First-principles data

TaN in P-6m2, no. 187, freestanding 2.16 nm thick membrane with (0001) surface orientation, made, 15 atomic layers, both faces Ta-terminated, 300 K, current along [11-20] | RPBE on rescaled r²SCAN geometries (remark: not checked against measurements; functionals differ widely on its moments) | Sharvin conductance per unit width with EF shifted by -0.2 eV 11.9 G₀/nm | Sharvin conductance per unit width with EF shifted by -0.1 eV 11.0 G₀/nm | Sharvin conductance per unit width with EF shifted by +0.1 eV 7.39 G₀/nm | Sharvin conductance per unit width with EF shifted by +0.2 eV 5.77 G₀/nm
CoSi in P213, free-standing 0.66 nm thick (100) film, 12 atomic layers, both faces Co/Si-terminated and cut 0.87 Å above the next Co/Si layer, with 5.2 H atoms/nm² adsorbed in an ordered layer on the top face | r2SCAN (remark: magnetic here, unlike the bulk, perhaps spuriously) | max. site magnetic moment 1.12 Bohr magnetons | lowest site magnetic moment (largest moment taken as positive) -0.04 Bohr magnetons | sum of local magnetic moments per 13-atom cell 3.58 Bohr magnetons
pristine Ru(0001) against a methylated amorphous SiO₂ model of SiOCH bearing 2.8 Si-CH₃ and 1.4 OH groups per nm², initial uptake of dicarbonyl(cyclopentadienyl)(ethyl)ruthenium after the inhibitor acetic acid (100 Pa; a full layer wherever it stays), precursor at 10 Pa | transition-state theory on r²SCAN+rVV10 (no better than guessing on published processes) (remark: this method missed its lab check on sticking probabilities; first steps on ideal surfaces, not a film's selectivity; one patch of a glass that a learned potential made; the slab may have a lower form; this approach missed its lab check on selectivity; uptake on Ru(0001) is rough) | log10 of the ratio of the uptake rate on Ru(0001) to that on SiOCH at 150 °C -14.3 | log10 of the ratio of the uptake rate on Ru(0001) to that on SiOCH at 250 °C -12.8 | log10 of the ratio of the uptake rate on Ru(0001) to that on SiOCH at 350 °C -11.7
V_O with added Cl near the a-SiO₂/a-InGaZnO₄ interface (model 2), 5.7 Å into the amorphous SiO2 from interface 1 | HISS (remark: one site in one model; not checked against measurements) | binding energy of Cl relative to a free Cl atom (positive if bound), charge state +1 before and after binding 4.21 eV | binding energy of Cl relative to a free Cl atom (positive if bound), charge state 0 before and after binding 0.76 eV | energy gain on capture of a free Cl atom (positive if bound), Fermi level at the a-InGaZnO₄ valence band maximum 0.85 eV | energy released on binding a free Cl atom, with the Fermi level at mid-gap of amorphous InGaZnO₄ 2.63 eV | E_bind of Cl (isolated-atom reference, positive = stable against loss of the atom), EF at the amorphous InGaZnO₄ CBM 1.51 eV
single HfSe₂ sheet on a polar monolayer In₂S₃ substrate of the α-In₂Se₃ structure type, 1×1 on 1×1 cells, the polar layer strained to fit, the polar layer's dipole away from HfSe2, which lies on its sixfold side | r²SCAN+rVV10 (remark: not checked against measurements) | valence-band offset ΔEv (HfSe₂ minus polar layer) 1.271 eV | top of the HfSe₂ valence band referred to the vacuum level under the polar layer -4.297 eV | ΔEC (HfSe₂ − polar layer) 0.439 eV | ECB of HfSe₂ on the vacuum scale (zero in the vacuum beneath the polar layer) -3.405 eV
gas-phase reaction Cr(tfac)3 → Cr(tfac)2 + tfac, tfac: trifluoroacetylacetonato | a collision-limit estimate on ωB97M-V//PBE0-D3(BJ) (remark: not checked against measurements) | upper-bound log10 k(p→∞) at 200 °C, with k in s⁻¹ -14.1 | upper-bound log10 k(p→∞) at 300 °C, with k in s⁻¹ -7.9 | upper-bound log10 k(p→∞) at 400 °C, with k in s⁻¹ -3.5
titanium segregated at the Ru(0001)∥N-terminated wz-AlN(000-1) coincidence interface, one solute atom per 0.76 nm², matched at 4:3 surface cells, rotated by 30°, AlN strained by 0.5% and 0.5% | PBEsol (remark: the same calculation in r2SCAN missed its lab check; an idealized interface, with no sites tried inside the AlN) | solute-induced change in the work of separation per solute atom in the Rice-Wang model, solute on the Ru side after fracture (negative = embrittling) 1.41 eV
O-site Cl dopant in low-density a-InGaZnO₄ (5.53 g/cc), at an O site originally bonded to Ga at 1.86 Å, Zn at 1.96 Å, In at 2.11 Å, Fermi level at the conduction band minimum, against ½Cl2 and ½O2 | HSE06 (relaxed in HSE06) (remark: a learned potential made the glass; not checked against measurements; one site in one model) | formation energy in charge state +1 1.33 eV | formation energy in charge state -1 1.75 eV
single missing O atom in a stack of amorphous Al₂O₃ between two Ru(0001) electrodes, 2.1 Å from the electrode's outer plane at interface 1, at a site bonded to 2 Al + 1 Ru, 10.5×10¹³ per cm² | HSE06 (remark: one site in one model; run without spin) | electrons donated by the defect to the electrode (Bader) 1.16
pristine rutile TiO₂(110), etch step COF2(g) → COF (on 1 O) + F (on 1 Ti) (COF2 breaking its C-F bond), 1.15 nm² cell | transition-state theory on ωB97M-V//r²SCAN+rVV10 (remark: not checked against measurements; sensitive to the slab's thickness) | log10(rate/s⁻¹) per free site, from the gas at 1 Torr and 250 °C -1.2 | log10(rate/s⁻¹) per free site, from the gas at 1 Torr and 600 °C -0.1 | log10 of the rate constant (s⁻¹) from the adsorbed state at 25 °C -2.9 | log10 of the rate constant (s⁻¹) from the adsorbed state at 250 °C 3.5 | log10 of the rate constant (s⁻¹) from the adsorbed state at 600 °C 6.9
O-site-doped In₂O₃ (Ia-3) with [F]/([F] + [O]) = 2.08% (9.5×10²⁰ cm⁻³), periodic array of neutral dopants, at the undoped r2SCAN lattice, no spin-orbit coupling | r2SCAN (remark: not checked against measurements) | root-mean-square matrix element for electron scattering by dopants, multiplied by the cell volume, at wavevector transfer 0.62 Å⁻¹ and 1.21 eV from the band edge 25 eV Å³
H⁻ production by DEA to gas-phase NHF₂ with NF₂ as the neutral fragment | ωB97M-V//ωB97X-D3(BJ) (remark: not checked against measurements) | thermochemical threshold at 0 K 2.33 eV
solid Mn(C5H4tBu)2, molecular crystal, space group P21/c, 2 formula units per primitive cell | rev-vdW-DF2 | volumetric mass density 1.308 g/cm^3 | lattice parameter along the unique axis 11.016 Å
SiMe3(NMe2) adsorbed on hydroxylated monoclinic HfO2(001), with 7.6 bridging OH per nm², coverage 0.95 per nm², intact | r²SCAN+rVV10 | net Bader charge of the adsorbate 0.08 e | change in vacuum level on adsorption -0.73 eV
SiHCl* → SiH* + Cl* on the Si-terminated Mo₅Si₃(110) surface | rev-vdW-DF2 | Si-Cl separation at the saddle point for the dissociating bond 2.83 Å | rigid-slab imaginary frequency at the first-order saddle point, given as a positive number 138 1/cm | Bader charge on the adsorbate in the transition state (net) -0.55 e | E_ZPE(TS) − E_ZPE(IS) -0.03 eV
product complex of the gas-phase silylation Ti(N(CH3)2)2Cl2 + SiH4 → Ti(N(CH3)2)(SiH3)Cl2 + HN(CH3)2, singlet | ωB97X-D3(BJ) | H–N distance (bond formed in the reaction) 1.02 Å | Mayer bond order (MBO) of the H–N bond created during the reaction 0.94
antipolar orthorhombic (Pbca) HfO2 with Y on 12.5% of the cation sites and compensating vacancies on 3.12% of the O sites, with the dopants filling adjacent cation planes in turn, normal to the polar phase's a axis, stress-free, Hf28Y4O62 cell | r2SCAN (remark: not checked against measurements) | ΔE vs. Pca2_1 -7.0 meV per formula unit
acid hydrolysis of the Si–N bond in the silicon nitride cluster model Si(NH₂)(OH)₂-NH₂ by H₃O⁺ in aqueous solution, 3 further explicit waters, etchant at 1 mol/L, an alternative to the lowest path found, associative path | ωB97M-V/C-PCM//B3LYP-D4 (remark: this method missed its lab check; ωB97M-V's Si-N barriers are far below those from measured etch rates) | maximum Gibbs energy rise from the reactants or any minimum to a later transition state at 25 °C 27.5 kJ mol⁻¹
Gd-substituted wurtzite AlN (16.7% cation-site substitution), stress-free, one quasi-random Al40Gd8N48 cell, uniform polarization reversal through the layered hexagonal structure | r²SCAN+rVV10 (remark: this method missed its lab check; real films switch at far lower fields) | intrinsic coercive field from max. dE/dP along the path, forward switching 33.6 MV/cm | backward intrinsic coercive field (maximum-slope estimate from the switching path) 32.4 MV/cm
methylated amorphous SiO2 (a model of SiOCH), with 2.8 Si-CH3 and 1.4 OH per nm², dicarbonyl(cyclopentadienyl)(ethyl)ruthenium adsorbed on a full inhibitor layer of acetic acid (bound by AcOH + OH* → C2H3O2* + H2O; 0.7 per nm²), 1.45 nm² cell | rev-vdW-DF2//r²SCAN+rVV10 (remark: not checked against measurements; one patch of a glass that a learned potential made; the slab may have a lower form) | molecular adsorption energy (negative if bound) -0.53 eV
amorphous Ga-Zn oxide (Ga:Zn = 1:1), O atom (neighbours Ga at 1.81 Å (which has 4 O), Zn at 1.86 Å (3 O), Zn at 1.96 Å (4 O); 2.75 Å from the defect) at an O vacancy holding one H (charge +1; as H on metal; the missing O was bonded to 2 Ga and 2 Zn; nearest metals Ga at 1.8 Å, Zn at 2.0 Å, Ga at 2.5 Å, Zn at 2.7 Å and Zn at 2.9 Å) | r2SCAN (remark: not checked against measurements; a learned potential made the glass; without the cell's charged background, about 0.2 eV higher per unit of positive charge; with the core hole its sign may differ) | initial-state O 1s core-level shift (CLS) from the mean O binding energy in the defect-free film 0.10 eV | O 1s binding energy shift without final-state effects, relative to the same atom in the absence of the defect 0.24 eV
β-Ga₂O₃ in C2/m, no. 12, sulfur on the oxygen site (S_O), on the 4i site with 3 Ga neighbours at a mean 1.91 Å, with the pure elements as reservoirs | rev-vdW-DF2 with HSE06 band edges (remark: not checked against measurements) | ΔHf (EF = E_VBM + Eg/2) 3.38 eV | defect charge state q (EF at midgap) 0.00 e
single Ir adatom at a close-packed step of Ta(110) | transition-state theory on PBEsol (remark: the same calculation in r2SCAN+rVV10 missed its lab check on barriers) | periphery-diffusion hopping rate per path along the foot of the step at 25 °C 1.9 s⁻¹ | periphery-diffusion hopping rate per path along the foot of the step at 100 °C 480 s⁻¹ | periphery-diffusion hopping rate per path along the foot of the step at 250 °C 250000 s⁻¹ | periphery-diffusion hopping rate per path along the foot of the step at 400 °C 8.2e+06 s⁻¹
gas-phase dissociative electron attachment e⁻ + RhCp(CNMe) → RhCp⁻ + CNMe, CNMe: methyl isocyanide | ωB97M-V//ωB97X-D3(BJ) (remark: not checked against measurements; a ground state's spin is unsure) | thermochemical threshold at 0 K 1.17 eV
Ge (Fd-3m) with In on 1.56% of the Ge sites (6.8×10²⁰ cm⁻³), periodic array of neutral dopants, at the undoped r2SCAN lattice, no spin-orbit coupling, conduction band edge taken at L | HSE06 on r²SCAN geometries (remark: not checked against measurements) | number of free holes per dopant atom 1
Ru(0001) with 1 ML of H in fcc sites, C atom (in C6H12; bonded to 3 H and C; one of 2 alike) of reacted 3-hexyne (turned into C6H11 (with H from the slab, on H and Ru)), coverage 0.99 per nm² | r²SCAN ΔSCF on r²SCAN+rVV10 geometries (remark: not checked against measurements; other products may be lower) | core-level C 1s binding-energy shift (relative to C bonded to 3 H and C in gaseous hexyne, after adding the adsorbate-free surface's work function) -1.30 eV | initial-state part of the C 1s shift (relative to C bonded to 3 H and C in gaseous hexyne, after adding the adsorbate-free surface's work function) 0.48 eV | final-state (screening) part of the C 1s shift (relative to C bonded to 3 H and C in gaseous hexyne, after adding the adsorbate-free surface's work function) -1.78 eV
supported Sn_4 cluster on bare MgO(100), unreacted with the surface | rev-vdW-DF2 (remark: the same calculation in r2SCAN+rVV10 missed its lab check; the flat form isn't level) | energy of the heaped or upright form less the flat-lying form 1.55 eV
non-crystalline In-Ga oxide of metal composition In:Ga = 1:1, Ga atom (neighbours O at 1.83, 1.86 and 1.89 Å; H at 1.58 Å; nearest metal Ga at 2.90 Å; 1.58 Å from the defect) at an O vacancy holding two H (charge +2; as one H on metal and a hydroxyl; the missing O was bonded to 1 In and 2 Ga; nearest metals Ga at 1.6 Å, In at 2.1 Å, Ga at 2.7 Å, Ga at 3.0 Å and In at 3.2 Å) | r²SCAN ΔSCF (remark: not checked against measurements; a learned potential made the glass; without the cell's charged background, about 0.2 eV higher per unit of positive charge) | core-electron binding energy shift ΔCEBE of Ga 2p from the Ga mean in the defect-free film 0.17 eV
gas-phase reaction Al(hmds)3 → Al(hmds)2 + hmds, hmds: bis(trimethylsilyl)amido | a collision-limit estimate on PBE0-D3(BJ) (remark: not checked against measurements) | upper-bound log10 k(p→∞) at 200 °C, with k in s⁻¹ -26.1 | upper-bound log10 k(p→∞) at 300 °C, with k in s⁻¹ -17.3 | upper-bound log10 k(p→∞) at 400 °C, with k in s⁻¹ -11.1
Mo₃Si in Pm-3n, no. 223, freestanding 0.78 nm thick membrane with (110) surface orientation, made, 9 atomic layers, both faces Si-terminated | RPBE on rescaled r²SCAN geometries (remark: this method missed its lab check on elements' work functions) | workfunction ϕ 4.43 eV
the aqueous oxidation of the Si-C bond of SiF3-CH3 (a cluster model of a low-k organosilicate) by H2SO5, 3 further explicit waters, etchant at 1 mol/L, its parts already together, multistep oxidation | ωB97M-V/C-PCM//B3LYP-D4 (remark: this method missed its lab check) | complexation free energy at 25 °C (reactant complex minus separated reactants) 28.0 kJ mol⁻¹ | Gibbs free energy of the intermediate (adduct) relative to the separated reactants at 25 °C 91.6 kJ mol⁻¹ | G(product complex) − G(separated reactants) at 25 °C -299.7 kJ mol⁻¹
gaseous CF3CHF, name: 1,2,2,2-tetrafluoroethyl radical | ωB97M-V//ωB97X-D3(BJ) (remark: not checked against measurements) | IP_vert 10.24 eV | electron affinity at the fixed neutral geometry 0.66 eV | anion VDE 2.39 eV